rhombohedral Ba2CrTaS6 (space group R-3m, No. 166) / r2SCAN / atomic volume: 23 Å^3/atom
monoclinic KZn(BH4)Cl2 (space group P2_1/m, No. 11) / r2SCAN / atomic volume: 17 Å^3/atom